Calculated properties

We ran HSE on an interfacial N dangling bond backed by three Ga, with Cl added, in Si3N4 on the polar faces of Al0.25Ga0.75N (at a depth of 1.0 Å in Al0.25Ga0.75N, measured from interface 2 between its N face (000-1) and Si3N4) (remark: one site in one model; the passivant also bonds to other atoms) and found that its net spin moment of the cell at charge +2 is 0.00 μB, its closest-neighbor bond length of the Cl atom, to N, charge state +2 is 1.651 Å and its IAO charge on the chlorine atom (q = +2) is 0.89 e.

We ran r²SCAN on an O atom (neighbours Zn at 1.99 Å (which has 4 O), Zn at 2.01 Å (4 O), Zn at 2.05 Å (4 O), In at 2.17 Å (5 O); 2.59 Å from the defect) at an O vacancy (charge +2; the missing O was bonded to 1 In and 3 Zn; nearest metals Zn at 1.9 Å, Zn at 2.3 Å, In at 2.3 Å, Zn at 2.6 Å and Zn at 2.9 Å) in amorphous In-Zn-O with In:Zn = 1:2 (remark: such values missed their lab check; a learned potential made the glass) and found that its electric quadrupole coupling constant C_Q of the O-17 nucleus is -2.32 MHz and its EFG asymmetry parameter η is 0.83.

When an In-vacancy defect near the interface of pseudomorphically strained In0.5Ga0.5As on InP(001) (0.8 Å deep in InP from interface 1, site coordinated by 2 As and 2 P) is calculated with TASK (remark: one site in one model; a metastable level in HSE06; the defect moves or rebonds away from this site; not converged with the cell's size; the same calculation in HSE06 missed its lab check), the thermodynamic charge transition level ε(+1/0) referenced to the In0.5Ga0.5As valence band maximum is 0.62 eV.

When HCl-mediated In–O bond scission in the In2O3 model cluster InF2(H2O)-OIn(OH)2(H2O) in water (3 extra explicit H2O, [preassociated etchant] = 1 M, via initial coordination of the entering group to the metal) is calculated with ωB97M-V/SMD//B3LYP-D4 (remark: this method missed its lab check; the metal has fewer neighbors than in many solids, so may react far more easily than its film; the metal may hold too few waters; ωB97M-V's barriers on metals are below measured ones; forms with a further bridge, which can be much lower, were left out), the gas-phase electronic contribution to the activation free energy at 25 °C is 43.0 kJ mol⁻¹, the continuum solvation contribution to ΔG‡ at 25 °C is -3.7 kJ mol⁻¹, the ZPE contribution to ΔG‡ at 25 °C is -2.7 kJ mol⁻¹, the thermal correction to ΔH‡ at 25 °C (ZPE not included) is -2.8 kJ mol⁻¹ and the entropic contribution (−TΔS‡) to the Gibbs free energy of activation at 25 °C is 5.2 kJ mol⁻¹.

When a 3-atom Re cluster on monolayer MoS2 (lowest flat-lying form) is calculated with r2SCAN+rVV10, the minimum intra-cluster Re-Re bond length is 2.19 Å, the shortest bond length to surface S is 2.19 Å, the cluster net charge from Bader analysis is 1.18 e, the total Hirshfeld spin moment of the cluster is 0.9 μB and the E_adh (vs. isolated cluster at its as-adsorbed geometry, positive if bound) is 4.24 eV.

We ran r2SCAN ΔSCF on r2SCAN+rVV10 geometries on an O atom (bonded to H and O, and to Al of the surface) of intact adsorbed H2O2 on amorphous Al2O3 with 7.2 F per nm² (coverage 0.90 per nm²) (remark: not checked against measurements; one small patch, and a learned potential made the glass; the surface is metastable, as it has a lower form; a bond of the surface opens) and found that its ΔBE_i(O 1s) vs. gas-phase H2O2, O bonded to H and O is 2.79 eV.

We ran r2SCAN+rVV10 on layered hexagonal AlN alloyed with Mg and Ti (8.33% and 8.33% of the cation sublattice, respectively), flat layers imposed (on a wurtzite-phase (0001) template at +2% epitaxial strain, single quasirandom Al40Mg4Ti4N48 supercell) and found that its mean qB(Al) is 2.53 e, its mean qB(Mg) is 1.70 e, its mean qB(Ti) is 2.06 e and its mean qB(N) is -2.42 e.

When potassium incorporated on the gallium sublattice in monoclinic Ga2O3 (at the Ga site with 4 O neighbors (average distance 1.84 Å), spin moment 4 μB in the +2 charge state and 3 μB in the +1 charge state, with the +1 charge state in a metastable structure) is calculated with HSE (remark: the same atoms are lower as another defect; the spin is unsure), the configuration coordinate displacement ΔQ for the +2/+1 transition is 2.63 amu^½ Å and the maximum atomic displacement between charge states +2 and +1 is 0.14 Å.

We ran r2SCAN + T-matrix and Boltzmann transport on tantalum incorporated on the aluminum sublattice in zinc-blende AlAs (F-43m) (N_defect = 1e20 cm^-3, charge state +2, free-carrier scattering omitted) (remark: this method missed its lab check on dopants that give free carriers; the defect's scattering is probably a little low) and found that its κ_lat(200 K) is 33.8 W m⁻¹ K⁻¹, its κ_lat(400 K) is 21.5 W m⁻¹ K⁻¹ and its κ_lat(600 K) is 16.3 W m⁻¹ K⁻¹.

We ran rev-vdW-DF2 on the band of the antisymmetric Hf-O stretch of O bonded to three Hf and Mo (mixed with the Hf-O stretch of O bonded to Hf and Mo; Mo-O stretch of O bonded to three Hf and Mo; one mode per cell) at the reacting site after the step O-H* + MoO2Cl2 → O-MoO2Cl* + HCl on hydroxylated monoclinic HfO2(-111) with terminal and bridging OH densities of 2.3 and 2.3 nm⁻² respectively (cell area 1.3 nm²) (remark: not checked against measurements; the product may have lower forms; less sure, as it couples to atoms that were held) and found that its IIR per cell (E ⊥ surface) is 0.9 km/mol.

We ran LAK on r2SCAN geometries on an O atom (bonded to 4 Zn; 3.62 Å from the defect) at an O vacancy holding two H (charge +2; as one H on metal and a hydroxyl; the missing O was bonded to 2 Ga and 1 Zn; nearest metals Ga at 1.7 Å, Zn at 2.0 Å, Ga at 2.9 Å, Zn at 3.0 Å and Ga at 3.3 Å) in amorphous Ga-Zn-O with Ga:Zn = 1:5 (remark: such values missed their lab check; a learned potential made the glass) and found that its electric quadrupole coupling constant C_Q of the O-17 nucleus is -2.49 MHz.

We ran HSE06 on r2SCAN geometries on interstitial Hf in amorphous InGaZnO4 (in charge state +4, mean value across supercells) (remark: not checked against measurements; a learned potential made the glass; a lower path may be missing) and found that its activation barrier for moving 10 Å from the ground-state site is 4.46 eV.

We ran r2SCAN+rVV10 on a Mo atom (bonded to 2 O and 2 Cl, and to 2 N of the surface) of intact adsorbed MoO2Cl2 on GaN(10-10) surface with every topmost Ga capped by one NH2 and every topmost N by one H (adsorbate coverage of 1.01 per nm²) and found that its z − z(top heavy atom of the adsorbate-free surface) is 1.5 Å.

We ran binary-encounter-Bethe (BEB) theory on G0W0 levels//ωB97X-D3(BJ) on gaseous HfCl3(OtBu) (name: (tert-butoxo)trichlorohafnium) (remark: not checked against measurements) and found that its σ_max (total electron-impact ionization) is 26.8 Å² and its electron energy at the peak of the ionisation cross section is 73 eV.

We ran PBEsol ΔSCF on r2SCAN+rVV10 geometries on a surface Si atom (bonded to 3 Si, and to Ti of the adsorbate; 0.2 Å below the adsorbate-free surface's top heavy atom) beside the adsorbed product of the step Ti(NMe2)4 → Ti(NMe2)3* + NMe2* on unpassivated silicon (100) in the p(2×2) tilted-dimer structure (adsorbate coverage of 0.85 per nm²) (remark: its lab check passed, but had no case like this; the product may have lower forms) and found that its binding energy Eb of the silicon 2p3/2 level with respect to the vacuum level of the surface without adsorbates (calibrated to one measured line) is 103.98 eV and its Si 2p3/2 relative binding energy (substrate line set to zero) is -0.36 eV.

When diffusion of the pair of substitutional C and a vacancy on Si sites along the (110) twin boundary in MnP-type NiSi is calculated with GGA-PBEsol (remark: not checked against measurements), the migration energy barrier in the [001] direction is 1.36 eV, the migration energy barrier in the [1-10] direction is 1.36 eV, the lowest-direction migration energy relative to bulk is 0.46 eV and the migration barrier in the easiest direction minus the bulk's, plus the segregation energy is -1.20 eV.

When the reactant complex of the gas-phase abstraction Co(Me-amd)2 + CH3 → Co(CH3NC(CH2)NCH3)(Me-amd) + CH4 (quintet; Me-amd: N,N'-dimethylacetamidinate) is calculated with ωB97X-D3(BJ), the C-H internuclear distance for the bond broken in going from reactants to products is 1.10 Å, the Mayer bond order for the carbon–hydrogen bond that undergoes cleavage in the reaction is 0.94, the r_C–H (bond formed during the reaction) is 3.26 Å and the MBO of the C–H bond that forms in the reaction is 0.00.

When an ordered monolayer of the carboxylic acid C3H6O2 (R-COOH → RCOO* + ½ H2, R = ethyl) on bare Ag(111) substrate is calculated with optB88-vdW on rev-vdW-DF2 geometries (remark: this kind of calculation missed its lab check), the most favourable monolayer density in terms of energy per molecule (of 3.97, 4.63 and 5.56) is 5.56 molecules/nm².

We ran LAK on r2SCAN+rVV10 geometries on 2H-WS2 (P63/mmc) with F on 2.08% of the S sites (7.7×10²⁰ cm⁻³) (bulk layered crystal, periodic array of neutral dopants, at the undoped r2SCAN+rVV10 lattice, site symmetry m, no spin-orbit coupling) (remark: not checked against measurements; another form is close in energy, and other methods may prefer it; one dopant per cell can't show mixed charge states) and found that its number of itinerant carriers in the host bands per dopant is 0.00.

We ran HSE on nickel incorporated on the aluminum sublattice in 2H-AlN (-1 charge state with 2 unpaired e⁻) (remark: from a small supercell, whose images affect the defect strongly) and found that its radial distance R of the 2 nearest N atoms from Ni is 2.00 Å, its Ni–N distance (3rd nearest N atom) is 2.00 Å and its interatomic distance r(Ni–N) to the 4th closest N atom is 2.03 Å.

We ran rev-vdW-DF2 on an ordered monolayer of the amine C6H7N (R-NH2 → RNH2*, R = phenyl) on bare Ir(111) substrate (4.49 molecules per square nanometre, with 2 in the computational cell) (remark: this kind of calculation missed its lab check; such tilts were far too large; not every molecule is bonded to the surface) and found that its mean θ_tilt (tail axis to surface normal) is 41 deg.

When CH3CH2OH adsorbed on Ru(0001) precovered with 2.9 PF3 per nm² (1.02 nm² cell) is calculated with RPBE//rev-vdW-DF2 (remark: the same calculation in rev-vdW-DF2 missed its lab check on clean surfaces), the ΔE_ads (negative for stable adsorption) is -0.03 eV and the change in E_ads with respect to the pristine surface (positive = less strongly bound) is 0.00 eV.

We ran HSE06 on r2SCAN geometries on a Zn atom (neighbours O at 1.90, 1.93 and 1.99 Å; H at 1.71 Å; nearest metal Zn at 2.90 Å; 1.71 Å from the defect) at an O vacancy holding one H (charge 0; as H on metal; the missing O was bonded to 1 Ga and 2 Zn; nearest metals Zn at 1.7 Å, Ga at 1.9 Å, Zn at 2.3 Å, Zn at 3.2 Å and Zn at 3.4 Å) in amorphous Ga-Zn-O with Ga:Zn = 1:2 (remark: a learned potential made the glass; it may ionize in a larger cell; this form is never the stable one in HSE06) and found that its spin-up minus spin-down s-electron count in the atomic PAW sphere is 0.010 electrons, its np↑ − np↓ within the atomic PAW sphere is 0.014 electrons and its spin-up minus spin-down d occupation in the atom's PAW sphere is 0.006 electrons.

When a V_O defect in the vicinity of the interface between HfO2 and the In-terminated (001) surface of InP (2.1 Å into the amorphous HfO2 from interface 1, the upper cation-terminated (001) face of InP against HfO2, at a site bonded to 3 Hf, Fermi level at the VBM of InP, against O2 molecules) is calculated with r²SCAN (remark: one site in one model; not checked against measurements), the E_form(q = +1) is 3.63 eV.